First-principles data

r²SCAN predicts that In on Si's site next to Te on Si's site in diamond cubic Si (space group Fd-3m) (charge +1) (remark: such values missed their lab check; one k-point can split like atoms by about 0.3 eV; the frozen core may make Si's shifts 10 to 20% too large) has a ΔE_B(Si 2p) relative to the perfect crystal (initial state, mean of 3 atoms 3.1 Å from the defect centre) of -0.14 eV, a ΔE_B(Si 2p) relative to the perfect crystal (initial state, mean of 3 atoms 3.3 Å from the defect centre) of 1.01 eV, a ΔE_B(Si 2p) relative to the perfect crystal (initial state, mean of 5 atoms 4.1 Å from the defect centre) of 0.40 eV, a ΔE_B(Si 2p) relative to the perfect crystal (initial state, mean of 3 atoms 4.8 Å from the defect centre) of 0.14 eV and a ΔE_B(Si 2p) relative to the perfect crystal (initial state, mean of 3 atoms 5.1 Å from the defect centre) of 0.38 eV.
r²SCAN gives B on Si's site next to Ge on Si's site in alpha-quartz SiO2 (space group P3221) (charge -1) (remark: such values missed their lab check) a defect-induced change in the 2p binding energy of one silicon atom 3.9 Å from the center of the defect (initial-state model, relative to the perfect crystal) of -0.69 eV, a defect-induced change in the 1s binding energy of one oxygen atom 4.3 Å from the center of the defect (initial-state model, relative to the perfect crystal) of -0.86 eV and a defect-induced change in the 2p binding energy of one silicon atom 4.4 Å from the center of the defect (initial-state model, relative to the perfect crystal) of -0.67 eV.